Calculated properties

[r²SCAN-L] Ge₃SiC₂ in Cm, #8, at p = 7.5 GPa: density of states within about 0.2 eV of the Fermi energy = 0.061 states/eV per atom
[HSE06 hybrid DFT] Au₂CoSn in P4/mmm, #123 (remark: doubtful: the run may have ended in a false, metastable or unconverged electronic or spin state): density of states within about 0.2 eV of the Fermi energy = 0.404 states/eV per atom, spin polarization near EF = -47.80 %, largest atomic spin magnetic moment = 2.341 μ_B
[r2SCAN meta-GGA] LaCr2Si2 in I4/mmm, -1.6% uniaxial strain along [110]: density of states within about 0.2 eV of the Fermi energy = 0.446 states/eV per atom, largest atomic spin magnetic moment = 3.429 μ_B, strain energy per atom = 2.419 meV atom⁻¹, uniaxial tensile stress (negative in compression) = -2.626 GPa
[MS2] La3SnN2 in I4/mmm, at 3 GPa: density of states within about 0.2 eV of the Fermi energy = 0.539 states/eV per atom
[PBEsol+SOC] PuCo2 in Fd-3m (remark: doubtful: the run may have ended in a false, metastable or unconverged electronic or spin state): density of states within about 0.2 eV of the Fermi energy = 3.185 states/eV per atom, largest atomic spin magnetic moment = 0.025 μ_B
[SOGGA] Hf4Zr2FeAs2 in Amm2, -1% uniaxial strain along [010]: density of states within about 0.2 eV of the Fermi energy = 0.876 states/eV per atom, strain energy per atom = 1.211 meV atom⁻¹, uniaxial tensile stress (negative in compression) = -1.786 GPa
[LAK] La₅InSe₄ in I4/m, #87: density of states within about 0.2 eV of the Fermi energy = 0.426 states/eV per atom
[DFT (PBEsol)] Lu₄Co₂NiZn in R3̄m, #166, at the lattice parameters of Sc₄Co₂NiZn: density of states within about 0.2 eV of the Fermi energy = 0.623 states/eV per atom, Hill-averaged shear modulus GH = 59.97 GPa, VRH-averaged elastic modulus E = 160.4 GPa, single-crystal elastic constant C11 = 248.6 GPa, single-crystal elastic constant C12 = 128.3 GPa, single-crystal elastic constant C13 = 118.3 GPa